{"formula": "bilayer of α-In2Se3 (fourfold side down) on α-In2Se3 (fourfold side up) midway between AcBbA BcCaB and AcBbA CaAbC stacking", "case": "1 GPa out-of-plane compression, bottom-to-top site notation, anions capitalized", "xc": "optB86b-vdW", "remark": "not checked against measurements; a layer's own planes slip at some shifts, so it may keep its form only by symmetry; sensitive to the choice of valence shells", "energy (enthalpy) relative to AcBbA BcCaB stacking [meV per unit cell]": 32.78, "d_int (distance between the layers' facing atomic planes) [Å]": 2.982}